Simulation summary

compound; symmetry; case; theory; remark; result; observed
RuW2NbO8; Cmmm; -; DFT (PBEsol); doubtful; DOS within ~0.4 eV of E_F 0.315 states/eV per atom; -
SiGe; Pmma; -; GFN1-xTB (tight binding); -; mean atomic volume 23.1 A^3/atom; -
NaNdBiI; P4/mmm; -; DFT (PBE); doubtful: the run may have ended in a false, metastable or unconverged electronic or spin state; E_f -0.90 eV/atom; -
CuAl2-type Ta2Ni; I4/mcm; -; DFT (r2SCAN); -; DOS within ~0.2 eV of E_F 0.939 states/eV per atom; -
BaAlGaO3F2; P-62c; -; DFT (PBEsol); -; mean atomic volume 13.0 A^3/atom; -
SiSe2; P3221; -; PBE+D3(BJ); -; theoretical band gap E_g 1.46 eV; SiSe2 (phase not stated): band gap 2.4 eV
Ti3VC2N2; R-3m; -0.8% uniaxial strain along [0001]; PET-OMAD-S (machine-learned potential); -; mean atomic volume 9.2 A^3/atom; -
NaBaZrNbO6; F-43m; -; DFT (LDA); -; E_f -3.27 eV/atom; -
Fe2NO5; I41/amd; -; CHGNet 0.3.0 (machine-learned potential); -; wavenumber of the lowest-lying optical phonon at the Brillouin zone centre (negative if imaginary) -108.9 cm-1; -
Au2In3Sn; R3m; -; revPBE; -; DOS within ~0.4 eV of E_F 0.345 states/eV per atom; -
ordered Cd0.25Zn0.75S0.5Se0.5; Cmm2; +2.4% biaxial (100) strain at constant perpendicular cell length; SevenNet-0+D3(BJ) (machine-learned potential); -; "energy difference ΔE with respect to the unstrained lattice 11.53 meV atom⁻¹; average in-plane stress (tensile positive) 3.235 GPa"; -
ordered Hg0.5Cd0.5Te; P-4m2; -; DFT (LDA); -; theoretical band gap E_g 0.00 eV; -
Co3NiSi4; R3; +2.4% [0001] uniaxial strain, lateral dimensions fixed; DFT (LDA); -; "avg. NN distance r_NN 2.301 Å; shortest Ni–neighbor distance in the first coordination shell 2.316 Å; maximum first-shell bond length around nickel 2.717 Å"; -
rutile-type CaBr2; P42/mnm; at 2 GPa; HSE06@PBE; -; theoretical lowest direct band-gap energy E_dir 5.933 eV; -
AlVS4; I-4; -; PET-OMat-S (machine-learned potential); -; elastic stiffness constant C44 12.61 GPa; -
FeNi2Se4; Fd-3m; lattice fixed to that of FeNi2S4; WC; -; DOS within ~0.4 eV of E_F 0.421 states/eV per atom; -
Rb4ZrSe4; P-43m; on the lattice of Rb4TiSe4; MACE-MPA-0 (machine-learned potential); -; bulk modulus B_0 18 GPa; -
Rb2YTe2F; Cmmm; -; PET-MAD-S 1.6 (machine-learned potential); -; mean atomic volume 33.4 A^3/atom; -
CdHg2Te3; Cm; -; Stillinger-Weber (force field); -; bulk modulus B_0 42 GPa; -
Ba2InPO6; P4/mmm; -; PET-OMAD-S (machine-learned potential); -; bulk modulus B_0 123 GPa; -
Mg2PBr; R3m; lattice fixed to that of Mg2AsBr; PBE+D3(BJ); -; "avg. NN distance r_NN 2.517 Å; ⟨d_NN⟩ (P site, 4-fold coordination) 2.491 Å"; -
ordered Hf0.25Zr0.5Ti0.25O2; C222; -1% [100] uniaxial strain; DFT (r2SCAN); -; "maximum first-shell bond length around hafnium 2.079 Å; mean transverse strain ε_trans 0.417 %"; -
ordered CoNiGe0.5Si1.5; Pm; -; DFT (PBE); doubtful: it includes the strain energy of another functional's geometry; E_f -0.44 eV/atom; -
Mg2GeO4; P-3m1; -1.6% uniaxial strain along [11-20]; DFT (PBE); -; effective mass of electrons 0.37 m_0; -
Zn2AsI; R-3m; -; DFT (PBE); -; mean atomic volume 23.3 A^3/atom; -
LiLaGeP2; Pmmm; lattice fixed to that of LiLaSnP2; LDA (VWN); -; theoretical band gap E_g 0.00 eV; -
CuGaCr2Se6; R3; +0.5% [0001] uniaxial strain; DFT (LDA); -; "DOS within ~0.2 eV of E_F 0.351 states/eV per atom; DOS spin polarization near E_F 49.08 %; max. atomic spin moment m_s 2.302 μB"; -
TiBiFe2O6; C2/m; -; DFT (PBEsol); not the ground state; theoretical band gap E_g 0.00 eV; -
ordered Sc0.4In0.2Ga0.4N; R-3m; -; DFT (PBE); -; effective mass of electrons 0.43 m_0; -
HfSnO4; Cmmm; +1% [001] uniaxial strain; vdW-DF; -; wavenumber of the lowest-lying optical phonon at the Brillouin zone centre (negative if imaginary) 108.8 cm-1; -
ordered SnS1.5Se0.5; Pm; -; r²SCAN+rVV10; -; directionally averaged hole effective mass (harmonic mean) 0.698 m_0; -
ordered Hf0.5Zr0.5O2; P-4m2; -0.5% [001] uniaxial strain; AM05; -; mean atomic volume 10.9 A^3/atom; -